First-principles data

Calculations on the reaction C4H7O2* + H2O → nPrCOOH + OH* at a full inhibitor layer of butanoic acid (bound by nPrCOOH + OH* → C4H7O2* + H2O; 3.4 per nm²) on a-SiO₂ (4.1 OH/nm²) (cell footprint 1.45 nm²) with optB88-vdW//r2SCAN+rVV10 (remark: r2SCAN+rVV10 missed its lab check on layers' densities and losses; one patch of a glass that a learned potential made; the slab has a lower form) yield an energy of the adsorbed products relative to the separated reactants of -0.82 eV, a ΔE_r for non-interacting reactants going to non-interacting products of 0.56 eV, a ΔE, separated reactants → separated products, annealed surface of 0.38 eV and an energy required to desorb the gaseous product of 1.38 eV. Calculations on bis(ethylcyclopentadienyl)ruthenium adsorbed on a full inhibitor layer of isopropanol (bound by iPrOH → C3H7O* + ½ H2; 3.4 per nm²), less one molecule per cell, on clean (111) surface of copper (cell footprint 1.48 nm²) with transition-state theory on optB88-vdW//r2SCAN+rVV10 (remark: not checked against measurements; with estimated vibrations) yield an E_a(molecular desorption, 250 °C) in the Arrhenius rate law of 1.03 eV, a 150 °C rate constant for desorption as the intact molecule, as log10(k/s⁻¹) of 6.0, a 250 °C rate constant for desorption as the intact molecule, as log10(k/s⁻¹) of 8.3 and a 350 °C rate constant for desorption as the intact molecule, as log10(k/s⁻¹) of 9.9. With transition-state theory on optB88-vdW//r2SCAN+rVV10, we obtain for the reaction C2H5S* + H2O → C2H6S + OH* at a full inhibitor layer of diethyl sulfide (bound by Et2S → C2H5S* + C2H5*; 2.5 per nm²) on bare Ru(0001) (1.57 nm² cell, gas at 10 Pa) (remark: r2SCAN+rVV10 missed its lab check on layers' densities and losses; the loss may only thin the layer; the reference surface relaxed to a lower form) a log10 of the net turnover frequency in s⁻¹ at 150 °C, neglecting competing reactions of -14.5, a log10 of the net turnover frequency in s⁻¹ at 250 °C, neglecting competing reactions of -10.6, a log10 of the net turnover frequency in s⁻¹ at 350 °C, neglecting competing reactions of -8.0 and a log10 of the net turnover frequency in s⁻¹ at 450 °C, neglecting competing reactions of -6.1. Calculations on the reaction [C2H5S]* + MoCl5 → Cl* + [C2H5S]MoCl4* at a full inhibitor layer of diethyl disulfide (bound by Et2S2 → 2 C2H5S*; 2.8 per nm²), less one molecule per cell, on bare (100) face of TiN (cell footprint 1.78 nm²) with optB88-vdW//r2SCAN+rVV10 (remark: not checked against measurements) yield a ΔE_r for non-interacting reactants going to non-interacting products of -0.60 eV. Calculations on the reaction C3H7O* + H2O → iPrOH + OH* at a full inhibitor layer of isopropanol (bound by iPrOH + OH* → C3H7O* + H2O; 5.0 per nm²) on a-HfO₂ (6.7 OH/nm²) (cell footprint 1.19 nm²) with HSE06-D3(BJ)//r2SCAN+rVV10 (remark: r2SCAN+rVV10 missed its lab check on layers' densities and losses; an unconfirmed saddle; one patch of a glass that a learned potential made; the top comes before the co-reactant splits) yield an energy barrier with respect to the adsorbed state of 0.83 eV and a ΔE‡ relative to the separated reactants of 0.11 eV. With rev-vdW-DF2//r2SCAN+rVV10, we obtain for the reaction HfCp(OMe)3 → Hf(C5H5)(OMe)2* + OMe* (HfCp(OMe)3 = (cyclopentadienyl)trimethoxohafnium) at a full inhibitor layer of butanethiol (bound by BuSH → C4H9S* + ½ H2; 6.1 per nm²) on clean (110) surface of tungsten (cell footprint 1.48 nm²) (remark: not checked against measurements; from a constrained structure, not a true saddle; the inhibitors move aside, over an unknown barrier) a ΔE‡ relative to the separated reactants of 7.67 eV, an energy barrier with respect to the adsorbed state of 8.05 eV and a shift of the transition-state energy by the inhibitor, inhibited less uninhibited surface, each at its best site of 10.44 eV. With transition-state theory on rev-vdW-DF2//r2SCAN+rVV10, we obtain for H2 adsorbed on a full inhibitor layer of 1-octanethiol (bound by OctSH + OH* → C8H17S* + H2O; 4.5 per nm²) on a-Al₂O₃ (7.2 OH/nm²) (A = 1.11 nm², P = 10 Pa) (remark: r2SCAN+rVV10 missed its lab check on layers' densities and losses; one patch of a glass that a learned potential made; the slab has a lower form) a common logarithm of the fraction of sites occupied by the intact molecule at equilibrium at 250 °C, disregarding reactions of -9.3.